* TaNb3V4Al4 in Pmm2: PBEsol lowest optical phonon at the zone centre (negative if imaginary) 83.37 cm⁻¹